1. reaction Rh(cod)(Cp)* + O* → Rh(cyclo[CCHCHCHCH])(cod)* + OH* on Rh(211), cod: 1,5-cyclooctadiene: harmonic transition-state theory on RPBE//rev-vdW-DF2 log10 of the forward rate constant in s⁻¹ (200 °C, per site at unit coverages) 2.9, log10 of the forward rate constant in s⁻¹ (300 °C, per site at unit coverages) 4.8, log10 of the forward rate constant in s⁻¹ (400 °C, per site at unit coverages) 6.1, log10 of the backward rate constant in s⁻¹ (300 °C, per site at unit coverages) -9.5
2. isomerization of the cyclic adsorbate cyclo[CCCCHCH]* to ring-opened CCHCHCC* on Ru(10-15): harmonic transition-state theory on RPBE//rev-vdW-DF2 log10 of the forward rate constant in s⁻¹ (200 °C) 11.5, log10 of the forward rate constant in s⁻¹ (300 °C) 11.8, log10 of the forward rate constant in s⁻¹ (400 °C) 12.0, log10 of the backward rate constant in s⁻¹ (300 °C) 2.2